Relaxed structures from a DFT study of CH3CHCHC adsorbed on Rh(100)

They can include metastable forms and reference structures, such as a clean host or a free molecule. Learned potentials proposed many of the starting structures, and made any amorphous part.

A slab (C4H5Rh80), relaxed in rev-vdW-DF2 with the first 48 atoms held:
89
Lattice="10.7803 0 0 0 10.7803 0 0 0 25" pbc="T T F"
Rh 0 0 6
Rh 2.695 0 6
Rh 5.39 0 6
Rh 8.085 0 6
Rh 0 2.695 6
Rh 2.695 2.695 6
Rh 5.39 2.695 6
Rh 8.085 2.695 6
Rh 0 5.39 6
Rh 2.695 5.39 6
Rh 5.39 5.39 6
Rh 8.085 5.39 6
Rh 0 8.085 6
Rh 2.695 8.085 6
Rh 5.39 8.085 6
Rh 8.085 8.085 6
Rh 1.347 1.347 7.906
Rh 4.043 1.347 7.906
Rh 6.738 1.347 7.906
Rh 9.433 1.347 7.906
Rh 1.347 4.043 7.906
Rh 4.043 4.043 7.906
Rh 6.738 4.043 7.906
Rh 9.433 4.043 7.906
Rh 1.347 6.738 7.906
Rh 4.043 6.738 7.906
Rh 6.738 6.738 7.906
Rh 9.433 6.738 7.906
Rh 1.347 9.433 7.906
Rh 4.043 9.433 7.906
Rh 6.738 9.433 7.906
Rh 9.433 9.433 7.906
Rh 0 0 9.811
Rh 2.695 0 9.811
Rh 5.39 0 9.811
Rh 8.085 0 9.811
Rh 0 2.695 9.811
Rh 2.695 2.695 9.811
Rh 5.39 2.695 9.811
Rh 8.085 2.695 9.811
Rh 0 5.39 9.811
Rh 2.695 5.39 9.811
Rh 5.39 5.39 9.811
Rh 8.085 5.39 9.811
Rh 0 8.085 9.811
Rh 2.695 8.085 9.811
Rh 5.39 8.085 9.811
Rh 8.085 8.085 9.811
Rh 4.043 1.347 11.725
Rh 6.738 1.341 11.733
Rh 9.433 1.341 11.738
Rh 1.345 1.352 11.733
Rh 4.036 4.044 11.731
Rh 6.739 4.04 11.722
Rh 9.433 4.029 11.731
Rh 1.353 6.742 11.736
Rh 4.044 6.74 11.739
Rh 6.738 6.74 11.73
Rh 9.438 6.725 11.711
Rh 1.355 9.441 11.715
Rh 4.047 9.432 11.731
Rh 6.738 9.431 11.729
Rh 9.432 9.433 11.729
Rh 1.328 4.059 11.755
Rh 8.076 2.687 13.548
Rh 2.717 5.392 13.549
Rh 5.394 5.383 13.546
Rh 2.69 8.098 13.549
Rh 0.008 10.769 13.549
Rh 2.698 2.691 13.554
Rh 5.391 2.697 13.553
Rh 10.776 2.674 13.555
Rh 8.066 5.375 13.58
Rh 5.395 8.089 13.555
Rh 8.091 8.06 13.647
Rh 10.771 8.086 13.61
Rh 2.695 10.779 13.552
Rh 5.39 10.778 13.554
Rh 8.082 10.77 13.554
Rh 0.045 5.327 13.756
C 9.451 6.885 14.569
C 9.759 5.943 15.601
C 0.343 5.637 15.906
H 1.048 6.477 15.9
H 8.961 5.345 16.069
H 1.716 4.132 16.606
H 0.005 3.638 16.668
C 0.694 4.486 16.803
H 0.651 4.803 17.861

A slab (C4H5Rh80), relaxed in rev-vdW-DF2 with the first 48 atoms held:
89
Lattice="10.7803 0 0 0 10.7803 0 0 0 25" pbc="T T F"
Rh 0 0 6
Rh 2.695 0 6
Rh 5.39 0 6
Rh 8.085 0 6
Rh 0 2.695 6
Rh 2.695 2.695 6
Rh 5.39 2.695 6
Rh 8.085 2.695 6
Rh 0 5.39 6
Rh 2.695 5.39 6
Rh 5.39 5.39 6
Rh 8.085 5.39 6
Rh 0 8.085 6
Rh 2.695 8.085 6
Rh 5.39 8.085 6
Rh 8.085 8.085 6
Rh 1.347 1.347 7.906
Rh 4.043 1.347 7.906
Rh 6.738 1.347 7.906
Rh 9.433 1.347 7.906
Rh 1.347 4.043 7.906
Rh 4.043 4.043 7.906
Rh 6.738 4.043 7.906
Rh 9.433 4.043 7.906
Rh 1.347 6.738 7.906
Rh 4.043 6.738 7.906
Rh 6.738 6.738 7.906
Rh 9.433 6.738 7.906
Rh 1.347 9.433 7.906
Rh 4.043 9.433 7.906
Rh 6.738 9.433 7.906
Rh 9.433 9.433 7.906
Rh 0 0 9.811
Rh 2.695 0 9.811
Rh 5.39 0 9.811
Rh 8.085 0 9.811
Rh 0 2.695 9.811
Rh 2.695 2.695 9.811
Rh 5.39 2.695 9.811
Rh 8.085 2.695 9.811
Rh 0 5.39 9.811
Rh 2.695 5.39 9.811
Rh 5.39 5.39 9.811
Rh 8.085 5.39 9.811
Rh 0 8.085 9.811
Rh 2.695 8.085 9.811
Rh 5.39 8.085 9.811
Rh 8.085 8.085 9.811
Rh 1.35 1.346 11.721
Rh 4.049 1.347 11.733
Rh 6.739 1.347 11.729
Rh 9.43 1.347 11.73
Rh 1.346 4.049 11.731
Rh 4.043 4.042 11.726
Rh 6.739 4.038 11.731
Rh 9.431 4.042 11.739
Rh 4.039 6.74 11.733
Rh 6.73 6.73 11.715
Rh 9.428 6.733 11.736
Rh 1.361 9.433 11.731
Rh 4.049 9.433 11.738
Rh 6.738 9.434 11.729
Rh 9.445 9.427 11.711
Rh 1.331 6.757 11.755
Rh 2.703 0.009 13.548
Rh 0.007 2.692 13.546
Rh 8.073 5.396 13.549
Rh 10.779 5.369 13.549
Rh 5.402 8.077 13.549
Rh 0.015 0.02 13.58
Rh 5.401 0.003 13.554
Rh 2.694 2.695 13.553
Rh 5.393 2.696 13.554
Rh 8.081 2.691 13.555
Rh 2.7 5.387 13.554
Rh 5.392 5.39 13.552
Rh 2.717 8.09 13.554
Rh 8.086 8.095 13.61
Rh 8.111 10.775 13.646
Rh 0.064 8.041 13.755
C 9.288 9.416 14.569
C 10.232 9.109 15.6
H 9.696 7.041 15.9
C 10.537 7.744 15.905
H 0.05 9.906 16.067
H 1.258 6.369 16.605
H 1.758 8.079 16.661
C 0.909 7.393 16.8
H 0.594 7.44 17.858

A slab (C4H5Rh80), relaxed in rev-vdW-DF2 with the first 48 atoms held:
89
Lattice="10.7803 0 0 0 10.7803 0 0 0 25" pbc="T T F"
Rh 0 0 6
Rh 2.695 0 6
Rh 5.39 0 6
Rh 8.085 0 6
Rh 0 2.695 6
Rh 2.695 2.695 6
Rh 5.39 2.695 6
Rh 8.085 2.695 6
Rh 0 5.39 6
Rh 2.695 5.39 6
Rh 5.39 5.39 6
Rh 8.085 5.39 6
Rh 0 8.085 6
Rh 2.695 8.085 6
Rh 5.39 8.085 6
Rh 8.085 8.085 6
Rh 1.347 1.347 7.906
Rh 4.043 1.347 7.906
Rh 6.738 1.347 7.906
Rh 9.433 1.347 7.906
Rh 1.347 4.043 7.906
Rh 4.043 4.043 7.906
Rh 6.738 4.043 7.906
Rh 9.433 4.043 7.906
Rh 1.347 6.738 7.906
Rh 4.043 6.738 7.906
Rh 6.738 6.738 7.906
Rh 9.433 6.738 7.906
Rh 1.347 9.433 7.906
Rh 4.043 9.433 7.906
Rh 6.738 9.433 7.906
Rh 9.433 9.433 7.906
Rh 0 0 9.811
Rh 2.695 0 9.811
Rh 5.39 0 9.811
Rh 8.085 0 9.811
Rh 0 2.695 9.811
Rh 2.695 2.695 9.811
Rh 5.39 2.695 9.811
Rh 8.085 2.695 9.811
Rh 0 5.39 9.811
Rh 2.695 5.39 9.811
Rh 5.39 5.39 9.811
Rh 8.085 5.39 9.811
Rh 0 8.085 9.811
Rh 2.695 8.085 9.811
Rh 5.39 8.085 9.811
Rh 8.085 8.085 9.811
Rh 1.347 1.348 11.725
Rh 4.044 1.341 11.731
Rh 6.74 1.349 11.739
Rh 9.432 1.352 11.731
Rh 1.341 4.043 11.733
Rh 4.04 4.044 11.722
Rh 6.74 4.043 11.73
Rh 9.431 4.043 11.729
Rh 1.342 6.738 11.739
Rh 4.029 6.738 11.731
Rh 6.725 6.744 11.711
Rh 9.433 6.737 11.729
Rh 1.352 9.431 11.733
Rh 6.742 9.438 11.736
Rh 9.441 9.44 11.715
Rh 4.059 9.414 11.755
Rh 5.392 0.022 13.549
Rh 5.383 2.699 13.546
Rh 2.688 5.381 13.548
Rh 10.769 8.094 13.549
Rh 8.098 10.775 13.548
Rh 2.691 0.003 13.554
Rh 10.779 0 13.552
Rh 2.697 2.696 13.553
Rh 8.089 2.699 13.555
Rh 10.778 2.695 13.554
Rh 5.377 5.372 13.581
Rh 8.06 5.396 13.646
Rh 10.77 5.387 13.555
Rh 2.674 8.081 13.555
Rh 8.086 8.075 13.609
Rh 5.328 8.131 13.757
C 6.88 6.756 14.567
C 5.945 7.072 15.604
C 5.651 8.44 15.905
H 6.497 9.137 15.891
H 5.344 6.28 16.077
H 4.166 9.831 16.61
H 3.651 8.127 16.673
C 4.507 8.804 16.805
H 4.827 8.757 17.862

A slab (C4H5Rh80), relaxed in rev-vdW-DF2 with the first 48 atoms held:
89
Lattice="10.7803 0 0 0 10.7803 0 0 0 25" pbc="T T F"
Rh 0 0 6
Rh 2.695 0 6
Rh 5.39 0 6
Rh 8.085 0 6
Rh 0 2.695 6
Rh 2.695 2.695 6
Rh 5.39 2.695 6
Rh 8.085 2.695 6
Rh 0 5.39 6
Rh 2.695 5.39 6
Rh 5.39 5.39 6
Rh 8.085 5.39 6
Rh 0 8.085 6
Rh 2.695 8.085 6
Rh 5.39 8.085 6
Rh 8.085 8.085 6
Rh 1.347 1.347 7.906
Rh 4.043 1.347 7.906
Rh 6.738 1.347 7.906
Rh 9.433 1.347 7.906
Rh 1.347 4.043 7.906
Rh 4.043 4.043 7.906
Rh 6.738 4.043 7.906
Rh 9.433 4.043 7.906
Rh 1.347 6.738 7.906
Rh 4.043 6.738 7.906
Rh 6.738 6.738 7.906
Rh 9.433 6.738 7.906
Rh 1.347 9.433 7.906
Rh 4.043 9.433 7.906
Rh 6.738 9.433 7.906
Rh 9.433 9.433 7.906
Rh 0 0 9.811
Rh 2.695 0 9.811
Rh 5.39 0 9.811
Rh 8.085 0 9.811
Rh 0 2.695 9.811
Rh 2.695 2.695 9.811
Rh 5.39 2.695 9.811
Rh 8.085 2.695 9.811
Rh 0 5.39 9.811
Rh 2.695 5.39 9.811
Rh 5.39 5.39 9.811
Rh 8.085 5.39 9.811
Rh 0 8.085 9.811
Rh 2.695 8.085 9.811
Rh 5.39 8.085 9.811
Rh 8.085 8.085 9.811
Rh 1.347 1.348 11.724
Rh 4.043 1.346 11.729
Rh 9.437 1.347 11.728
Rh 6.745 1.354 11.715
Rh 1.348 4.036 11.731
Rh 4.043 4.034 11.736
Rh 6.737 4.045 11.731
Rh 9.434 4.043 11.724
Rh 1.353 6.737 11.725
Rh 4.042 6.72 11.729
Rh 9.428 6.739 11.73
Rh 1.35 9.436 11.73
Rh 4.049 9.416 11.719
Rh 6.741 9.438 11.739
Rh 9.433 9.434 11.738
Rh 6.718 6.754 11.756
Rh 8.088 0.019 13.546
Rh 5.4 2.686 13.549
Rh 2.686 5.373 13.547
Rh 0 8.081 13.546
Rh 0.008 0.005 13.553
Rh 5.385 0.007 13.628
Rh -0.001 2.692 13.553
Rh 2.691 2.683 13.553
Rh 8.086 2.695 13.55
Rh 0 5.391 13.553
Rh 5.388 5.367 13.551
Rh 8.089 5.383 13.553
Rh 2.666 8.051 13.584
Rh 8.108 8.081 13.551
Rh 2.695 10.756 13.654
Rh 5.442 8.016 13.751
C 4.058 9.664 14.605
C 4.25 8.598 15.529
H 3.379 8.03 15.908
C 5.578 8.151 15.891
H 6.546 10.097 15.993
H 7.654 8.706 16.181
H 5.595 7.16 16.362
C 6.641 9.081 16.411
H 6.561 9.149 17.513

A slab (C4H5Rh80), relaxed in rev-vdW-DF2 with the first 48 atoms held:
89
Lattice="10.7803 0 0 0 10.7803 0 0 0 25" pbc="T T F"
Rh 0 0 6
Rh 2.695 0 6
Rh 5.39 0 6
Rh 8.085 0 6
Rh 0 2.695 6
Rh 2.695 2.695 6
Rh 5.39 2.695 6
Rh 8.085 2.695 6
Rh 0 5.39 6
Rh 2.695 5.39 6
Rh 5.39 5.39 6
Rh 8.085 5.39 6
Rh 0 8.085 6
Rh 2.695 8.085 6
Rh 5.39 8.085 6
Rh 8.085 8.085 6
Rh 1.347 1.347 7.906
Rh 4.043 1.347 7.906
Rh 6.738 1.347 7.906
Rh 9.433 1.347 7.906
Rh 1.347 4.043 7.906
Rh 4.043 4.043 7.906
Rh 6.738 4.043 7.906
Rh 9.433 4.043 7.906
Rh 1.347 6.738 7.906
Rh 4.043 6.738 7.906
Rh 6.738 6.738 7.906
Rh 9.433 6.738 7.906
Rh 1.347 9.433 7.906
Rh 4.043 9.433 7.906
Rh 6.738 9.433 7.906
Rh 9.433 9.433 7.906
Rh 0 0 9.811
Rh 2.695 0 9.811
Rh 5.39 0 9.811
Rh 8.085 0 9.811
Rh 0 2.695 9.811
Rh 2.695 2.695 9.811
Rh 5.39 2.695 9.811
Rh 8.085 2.695 9.811
Rh 0 5.39 9.811
Rh 2.695 5.39 9.811
Rh 5.39 5.39 9.811
Rh 8.085 5.39 9.811
Rh 0 8.085 9.811
Rh 2.695 8.085 9.811
Rh 5.39 8.085 9.811
Rh 8.085 8.085 9.811
Rh 1.33 1.346 11.729
Rh 6.736 1.348 11.728
Rh 9.424 1.348 11.736
Rh 4.026 1.354 11.72
Rh 4.048 4.046 11.74
Rh 6.744 4.05 11.716
Rh 9.435 4.042 11.731
Rh 1.349 6.733 11.73
Rh 4.044 6.738 11.738
Rh 6.737 6.742 11.728
Rh 9.434 6.739 11.724
Rh 1.347 9.438 11.726
Rh 4.046 9.435 11.73
Rh 6.738 9.432 11.723
Rh 9.426 9.433 11.731
Rh 1.364 4.023 11.756
Rh 8.076 2.705 13.549
Rh 5.41 5.393 13.546
Rh 2.69 8.085 13.546
Rh 10.763 10.772 13.547
Rh 5.397 2.69 13.628
Rh 10.757 2.693 13.551
Rh 2.691 5.412 13.551
Rh 8.085 5.391 13.55
Rh 10.774 5.394 13.553
Rh 0.001 8.085 13.553
Rh 5.395 8.093 13.553
Rh 8.082 8.085 13.553
Rh 2.66 10.75 13.585
Rh 8.073 10.776 13.553
Rh 5.366 0 13.654
Rh 2.626 2.746 13.751
C 4.279 1.364 14.607
C 3.209 1.549 15.527
H 2.644 0.674 15.904
C 2.754 2.874 15.892
H 4.692 3.858 15.996
H 3.292 4.952 16.191
H 1.762 2.885 16.362
C 3.677 3.942 16.416
H 3.747 3.858 17.518
